First-principles data

BaIr2B2 [I4/mmm], C substitutional on B (CB), 1-in-10 replacement by PBEsol => electronic DOS in a window of about ±0.4 eV centered on the Fermi energy 0.292 states/eV per atom
TiCoNiZn [F-43m], Pt substituting for Co, 1 in 8 by MVS => electronic DOS in a window of about ±0.4 eV centered on the Fermi energy 0.747 states/eV per atom
C11b Cr2Al, Sc substitutional on Al (ScAl), 1-in-9 replacement by PBEsol+SOC => electronic DOS in a window of about ±0.4 eV centered on the Fermi energy 0.797 states/eV per atom
La6Rh10Pt2Ga3As9 [C2], intermediate pair configuration by PBEsol => electronic DOS in a window of about ±0.4 eV centered on the Fermi energy 0.614 states/eV per atom
La4GeAsS2 [P2/m], neutral Ge-on-As antisite defect (GeAs), simulation box of 32 atoms by r²SCAN+SOC => electronic DOS in a window of about ±0.4 eV centered on the Fermi energy 0.251 states/eV per atom
BaMgN4 [C2] by OFR2 => electronic DOS in a window of about ±0.4 eV centered on the Fermi energy 0.538 states/eV per atom
TiCo2P2 [P-3m1], Fe substituting for Co, 25% Fe by LAK => electronic DOS in a window of about ±0.4 eV centered on the Fermi energy 0.705 states/eV per atom
HfTa2NbN4 [P3m1], neutral Hf-on-Nb antisite defect (HfNb), simulation box of 32 atoms by r2SCAN => electronic DOS in a window of about ±0.4 eV centered on the Fermi energy 0.225 states/eV per atom
HgGeTe [P3m1] by HSE06 => electronic DOS in a window of about ±0.4 eV centered on the Fermi energy 0.206 states/eV per atom
Ba6O5F [C2/m], P substitutional on O (PO) (site 2 of 3), 1-in-15 replacement by PBEsol => electronic DOS in a window of about ±0.4 eV centered on the Fermi energy 0.155 states/eV per atom
Sr2Cu3O5 [Cmmm], Br substitutional on O (BrO) (site 1 of 3), dopant: Br, 10% by HISS => electronic DOS in a window of about ±0.4 eV centered on the Fermi energy 0.088 states/eV per atom
Co2ZrSi2 [I4/mmm], Ga substitutional on Co (GaCo), 1-in-10 replacement by r2SCAN => electronic DOS in a window of about ±0.4 eV centered on the Fermi energy 0.523 states/eV per atom
SrLa5Au6 [C2/m], Ag substitutional on Au (AgAu) (next to 6 Au, 6 La and 2 Sr), 1-in-18 replacement by WC => electronic DOS in a window of about ±0.4 eV centered on the Fermi energy 0.853 states/eV per atom
MgY3Cu8 [Cm], Au substitutional on Cu (AuCu) (site 3 of 4), 1-in-24 replacement by r²SCAN+SOC => electronic DOS in a window of about ±0.4 eV centered on the Fermi energy 0.553 states/eV per atom
HfVS4 [P-3m1], neutral V-on-Hf antisite, 36-atom cell by r²SCAN+D3(BJ) => electronic DOS in a window of about ±0.4 eV centered on the Fermi energy 0.472 states/eV per atom, spin polarization ratio near the Fermi energy 88.93 %, net spin magnetization integrated over the cell 7.141 μB, maximum local spin moment 1.362 μB
ZrTa2Ir9 [P4/mmm], neutral Ta vacancy (VTa), simulation box of 24 atoms by BEEF-vdW => electronic DOS in a window of about ±0.4 eV centered on the Fermi energy 0.787 states/eV per atom